* [InCl(OH)(H2O)4]⁺ in aqueous solution, octahedral, singlet: B3LYP-D4/C-PCM with no outer waters bond distance R(In–Cl) 2.417 Å, In–OH distance 2.055 Å, shortest indium–water bond length 2.286 Å, longest In–water bond distance 2.303 Å